Computed values

r2SCAN+U gives CsFe(SO4)2 (space group P-3m1) an average spin moment per Fe atom including induced moments of 5 Bohr magnetons.
r²SCAN predicts that SrPd2Sb (space group Pna21) has a strontium 4d density of states at the Fermi energy per eV per strontium atom of 0.16, a palladium 4d density of states at the Fermi energy per eV per palladium atom of 0.17, an antimony 5s density of states at the Fermi energy per eV per antimony atom of 0.017 and an antimony 5p density of states at the Fermi energy per eV per antimony atom of 0.35.
r²SCAN gives Ca3Zn4Ga2 (space group C2/m) (remark: metallic, and in good metals electrons carry most of the heat) a B/G of 1.36, a longitudinal sound velocity of 4.56 km s⁻¹, a shear wave velocity of 2.78 km s⁻¹, a mean sound velocity vm of 3.07 km s⁻¹, a Debye temperature TD of 331 K and a glass limit of κ_lat of 0.74 W/m·K.
r²SCAN predicts that NaCa3OsO6 (space group R-3c) has an atomic volume of 12.5 A^3/atom.
r²SCAN predicts that Pt15Zn4Sn (space group P4/mmm) has a R at λ = 450 nm of 62 %, a R at λ = 550 nm of 64 %, a R at λ = 633 nm of 64 % and a R at λ = 650 nm of 64 %.
r²SCAN predicts that AgAu6Ge (space group P4/mmm) has a shear modulus μ of 7.3 GPa, a modulus of elasticity of 21.4 GPa, a Poisson's ratio ν of 0.47, a calculated density of 16.1 g/cm3, a bulk modulus −V(∂P/∂V) of 131 GPa and a universal anisotropy index A^U of 1.3.
r²SCAN predicts that Pd3In2S2 (space group R-3m) has a real part of the dielectric function at 633 nm of 1.2 and an imaginary part of the dielectric function at 633 nm of 11.
r²SCAN predicts that SrCoIrP2 (space group I-4m2) has a strontium 4d density of states at the Fermi energy per eV per strontium atom of 0.40, a cobalt 3d density of states at the Fermi energy per eV per cobalt atom of 0.58, an iridium 5d density of states at the Fermi energy per eV per iridium atom of 0.35 and a phosphorus 3p density of states at the Fermi energy per eV per phosphorus atom of 0.28.
r2SCAN+rVV10 gives C11H15ClN4O (space group P-1) a formation energy from the elements of -0.19 eV atom⁻¹.
r2SCAN+U shifted to the HSE06 gap predicts that LiMnAlO4 (space group Imma) has an index of refraction for a-polarized light (589 nm) of 2.03, a refractive index n along [010] at λ = 589 nm of 2.22 and a nc(589 nm) of 2.16.
r²SCAN predicts that Dy3Au3Sb4 (space group I-43d) has an effective mass of electrons of 0.29 m0.
r2SCAN + spin-orbit coupling predicts that GaS (space group P-6m2) has a spin splitting ΔEVB of 0.00 meV and a CB spin splitting of 0.00 meV.
r²SCAN predicts that BeO (space group F-43m) has a bulk modulus K of 225 GPa. Experimentally, BeO (bromellite, wurtzite, P63mc) has a bulk modulus of 212 GPa (assuming K' = 4).
r²SCAN predicts that VFe11Si4 (space group R-3m) has a log-log slope of magnetic moment versus volume of 2.26 and a bulk modulus −V(∂P/∂V) of 165 GPa.
r²SCAN gives YScGe2 (space group Amm2) an elastic constant C11 of 169 GPa, an elastic constant C12 of 74.1 GPa, an elastic constant C13 of 23.4 GPa, an elastic constant C22 of 163 GPa, an elastic constant C23 of 41.9 GPa and an elastic constant C33 of 200 GPa.
r²SCAN predicts that CaCuSi (space group P63/mmc) has a magnetic polarization J of 0.037 T and a spin polarization at EF of -46 %.